Calculated properties

At the r2SCAN+D3(BJ)-ATM level, the (010) surface of Ag2GeTe3 in Cmc21 (11.4 Å film) shows an electron affinity (EA) of 4.6 eV.

At the DFT (LDA) level, GaNZr$_{2}$(11$\bar{2}$0) in R3m (slab thickness = 4.8 Å) shows a theoretical E$_{gap}$ of 0.0 eV.